Simulation summary

r2SCAN meta-GGA run on Ni4 Y2 Zn5 in Fmmm finished: states at the Fermi level = 0.51 per eV per atom
r2SCAN meta-GGA run on Ga1 Mn2 Zr3 in P4/mmm finished: states at the Fermi level = 0.58 per eV per atom
r2SCAN meta-GGA run on As1 O33 Ta12 in C2 finished: states at the Fermi level = 0.17 per eV per atom
r2SCAN meta-GGA run on C1 Ga2 La4 in I4/mmm finished: states at the Fermi level = 0.12 per eV per atom
r2SCAN meta-GGA run on Ag2 Ba1 Sn2 in P4/nmm finished: states at the Fermi level = 0.46 per eV per atom
r2SCAN meta-GGA run on Ru3 Si1 V2 in Cmmm finished: states at the Fermi level = 0.53 per eV per atom
r2SCAN meta-GGA run on Sc6SnP2Se3 in C2/m finished: states at the Fermi level = 0.38 per eV per atom
r2SCAN meta-GGA run on Hf5 Ir1 Ru4 in P4/mmm finished: states at the Fermi level = 0.30 per eV per atom
r2SCAN meta-GGA run on Mg3Ni9GeC2 in P-3m1 finished: states at the Fermi level = 0.27 per eV per atom
r2SCAN meta-GGA run on Ca2 Ni2 Sr1 in C2/c finished: states at the Fermi level = 0.70 per eV per atom
r2SCAN meta-GGA run on SrMg2In in Cmcm finished: states at the Fermi level = 0.58 per eV per atom
r2SCAN meta-GGA run on TaFeCoNi in Pmmm finished: states at the Fermi level = 0.32 per eV per atom